According to r²SCAN+rVV10, Rb2HgSe2 (Pbam) has a shear modulus of elasticity of 8 GPa and a modulus of elasticity of 21 GPa.
According to r²SCAN+rVV10, pyrite-type MgSe<sub>2</sub> has a shear modulus of elasticity of 35 GPa and a modulus of elasticity of 87 GPa.
At the r2SCAN meta-GGA level, Nb2MnFe3 (P63/mmc) shows a shear modulus of elasticity of 91 GPa and a modulus of elasticity of 230 GPa.
According to r²SCAN+rVV10, N6 Y1 Zr4 (Cmcm) has a shear modulus of elasticity of 130 GPa and a modulus of elasticity of 326 GPa.
According to r2SCAN meta-GGA, Ge3 Ir1 Sr1 (I4mm) has a shear modulus of elasticity of 46 GPa and a modulus of elasticity of 119 GPa.
According to r2SCAN meta-GGA, spinel cobalt manganite has a shear modulus of elasticity of 63 GPa and a modulus of elasticity of 166 GPa.
According to DFT-LDA, B2 NiGa has a shear modulus of elasticity of 53 GPa and a modulus of elasticity of 146 GPa.
At the r²SCAN+rVV10 level, GaAl4Sb5 (R3m) shows a shear modulus of elasticity of 33 GPa and a modulus of elasticity of 82 GPa.
According to r2SCAN meta-GGA, Pd2 Zn1 (Pnma) has a shear modulus of elasticity of 52 GPa and a modulus of elasticity of 142 GPa.
According to r2SCAN meta-GGA, Ge1 N4 Ti5 (P6<sub>3</sub>/mmc) has a shear modulus of elasticity of 147 GPa and a modulus of elasticity of 366 GPa.
At the r2SCAN meta-GGA level, Ta4Tc (I4/m) shows a shear modulus of elasticity of 85 GPa and a modulus of elasticity of 227 GPa.
According to r²SCAN+rVV10, S1 Sb2 (P-3m1) has a shear modulus of elasticity of 21 GPa and a modulus of elasticity of 54 GPa.
At the r2SCAN meta-GGA level, TiFe2Al5 (I4/mmm) shows a shear modulus of elasticity of 78 GPa and a modulus of elasticity of 194 GPa.
At the r2SCAN meta-GGA level, N3 Sc2 Ti1 (C2/m) shows a shear modulus of elasticity of 185 GPa and a modulus of elasticity of 442 GPa.
At the r²SCAN+rVV10 level, Ge2 Ir2 La1 (P4/nmm) shows a shear modulus of elasticity of 60 GPa and a modulus of elasticity of 161 GPa.
At the r2SCAN meta-GGA level, Mo3 Nb8 O32 Rh1 (P1) shows a shear modulus of elasticity of 54 GPa and a modulus of elasticity of 143 GPa.